Computed values

Compound; Space group; Case; Theory; Remark; Result
orthorhombic ordered Ta0.5Nb0.5N; Pmm2; C on the N site (C_{N}) (next to 2 Nb and 4 Ta), 25% C substitution; PW91; -; D(E) averaged from about 0.4 eV below to about 0.4 eV above E_F 0.340 states/eV per atom
Rb2K3Ba3; Pmma; neutral Ba-on-K antisite (next to 3 Ba, 7 K and 4 Rb), 32-atom cell; PBE+D3; -; D(E) averaged from about 0.4 eV below to about 0.4 eV above E_F 1.170 states/eV per atom
monoclinic ordered Zr0.5Ti0.5Se2; P2/m; ε_biaxial = +2.4%, strain plane (100); LDA; -; D(E) averaged from about 0.4 eV below to about 0.4 eV above E_F 0.247 states/eV per atom
trigonal Ir2AlSi2; P-3m1; Cu on the Ir site (Cu_{Ir}), 8.33% Cu substitution; GGA-PBE; -; D(E) averaged from about 0.4 eV below to about 0.4 eV above E_F 0.178 states/eV per atom
monoclinic Sb2AsS2; C2/m; -; GGA-PBEsol; -; D(E) averaged from about 0.4 eV below to about 0.4 eV above E_F 0.053 states/eV per atom
orthorhombic Au4In3Sn; Pmm2; Ag on the Au site (Ag_{Au}) (next to 2 Au, 3 In and 4 Sn), 12.5% Ag substitution; GGA-PBE; -; D(E) averaged from about 0.4 eV below to about 0.4 eV above E_F 0.332 states/eV per atom
tetragonal TaMoGeSi3; P4mm; Zn on the Si site (Zn_{Si}) (next to 1 Ge, 4 Mo, 4 Si and 1 Ta), 16.7% Zn substitution; LDA; -; D(E) averaged from about 0.4 eV below to about 0.4 eV above E_F 0.393 states/eV per atom
orthorhombic MoGe2; Pnma; Si on the Ge site (Si_{Ge}) (10-fold site), 6.25% Si substitution; GGA-PBEsol; -; D(E) averaged from about 0.4 eV below to about 0.4 eV above E_F 0.144 states/eV per atom
rhombohedral Cs4Au7Sn2; R-3m; -; PBEsol+D3(BJ); -; D(E) averaged from about 0.4 eV below to about 0.4 eV above E_F 0.269 states/eV per atom
tetragonal RbAu4In2; I4/mcm; -; PBE+D4; -; D(E) averaged from about 0.4 eV below to about 0.4 eV above E_F 0.330 states/eV per atom
tetragonal Ni4AgZn5; P4/mmm; -; GGA-PBE; -; D(E) averaged from about 0.4 eV below to about 0.4 eV above E_F 0.383 states/eV per atom
trigonal GaAl2; P-3m1; Zn on the Ga site (Zn_{Ga}), substituted fraction x = 1/9; rev-vdW-DF2; doubtful; D(E) averaged from about 0.4 eV below to about 0.4 eV above E_F 0.335 states/eV per atom
RuCoPd2Si8; P2/m; -; r²SCAN; -; D(E) averaged from about 0.4 eV below to about 0.4 eV above E_F 0.251 states/eV per atom
Ag3Cd; P63/mmc; -; GGA-PBE; doubtful; D(E) averaged from about 0.4 eV below to about 0.4 eV above E_F 0.349 states/eV per atom
VWCN; R3m; O substituting for N, 25% O; r2SCAN+rVV10; -; D(E) averaged from about 0.4 eV below to about 0.4 eV above E_F 0.492 states/eV per atom
rhombohedral ZrTiCSe; R3m; neutral native Zr interstitial (Zr_{i}), 28-atom host supercell; PBE+D2; -; D(E) averaged from about 0.4 eV below to about 0.4 eV above E_F 0.445 states/eV per atom
cubic Laves phase Pt2Y; -; neutral N in an interstitial position (N_{i}), 24-atom host supercell; LDA; -; D(E) averaged from about 0.4 eV below to about 0.4 eV above E_F 0.566 states/eV per atom
orthorhombic In2Ga4P3Sb3; Pmm2; neutral Sb vacancy (V_{Sb}) (site 2 of 2), 24-atom host supercell; r2SCAN+D4; -; D(E) averaged from about 0.4 eV below to about 0.4 eV above E_F 0.170 states/eV per atom
cubic YB6; Pm-3m; neutral B vacancy (V_{B}), 28-atom host supercell; GGA-PBEsol; -; D(E) averaged from about 0.4 eV below to about 0.4 eV above E_F 0.152 states/eV per atom
TaMoSe4; P-6m2; neutral Mo vacancy, 24-atom cell; rev-vdW-DF2; -; D(E) averaged from about 0.4 eV below to about 0.4 eV above E_F 0.701 states/eV per atom
rhombohedral HfZrCN; R3m; neutral native C interstitial (C_{i}), 28-atom host supercell; GGA-PBE; -; D(E) averaged from about 0.4 eV below to about 0.4 eV above E_F 0.238 states/eV per atom
monoclinic Ag5CuSn2; Pm; Au on the Ag site (Au_{Ag}) (site 3 of 5), 10% Au substitution; GGA-PBE; -; D(E) averaged from about 0.4 eV below to about 0.4 eV above E_F 0.247 states/eV per atom
FeCoB2; I-4m2; -; AM05; -; "D(E) averaged from about 0.4 eV below to about 0.4 eV above E_F 0.621 states/eV per atom; spin polarisation of the electronic states near the Fermi level -38.52 %; maximum site-projected spin moment 1.431 μB"
CaAg; Cmcm; -; r²SCAN; -; D(E) averaged from about 0.4 eV below to about 0.4 eV above E_F 0.521 states/eV per atom
trigonal TaPtS3Se; P3m1; As on the S site (As_{S}) (site 2 of 3), substituted fraction x = 1/12; rev-vdW-DF2; -; D(E) averaged from about 0.4 eV below to about 0.4 eV above E_F 0.381 states/eV per atom
trigonal TaNbVN3; P3; neutral vanadium-on-Ta antisite, 36-atom host supercell; GGA-PBE; -; D(E) averaged from about 0.4 eV below to about 0.4 eV above E_F 0.226 states/eV per atom
orthorhombic ordered Ta0.75Nb0.25C; Cmmm; neutral C vacancy (V_{C}) (next to 1 Nb and 5 Ta), 32-atom host supercell; GGA-PBE; -; D(E) averaged from about 0.4 eV below to about 0.4 eV above E_F 0.334 states/eV per atom
rhombohedral TiSn2Se6; R-3; neutral Li in an interstitial position (Li_{i}), 36-atom host supercell; PBE+D3(BJ); -; D(E) averaged from about 0.4 eV below to about 0.4 eV above E_F 0.408 states/eV per atom
orthorhombic PdNiGeSi; Pmc21; Pt on the Ni site (Pt_{Ni}), substituted fraction x = 1/8; r²SCAN; -; D(E) averaged from about 0.4 eV below to about 0.4 eV above E_F 0.270 states/eV per atom
monoclinic ordered Zr0.5Ti0.5Se0.5Te1.5; Pm; -; LDA; -; D(E) averaged from about 0.4 eV below to about 0.4 eV above E_F 0.398 states/eV per atom
Hf3W3C2N4; P321; -; GGA-PBE; -; D(E) averaged from about 0.4 eV below to about 0.4 eV above E_F 0.322 states/eV per atom
hexagonal TaMn2; P63/mmc; Mg on the Mn site (Mg_{Mn}) (site 1 of 2), substituted fraction x = 1/24; GGA-PBE; -; "D(E) averaged from about 0.4 eV below to about 0.4 eV above E_F 1.289 states/eV per atom; spin polarisation of the electronic states near the Fermi level 2.51 %; net spin magnetic moment per cell 8.489 μB; maximum site-projected spin moment 0.866 μB"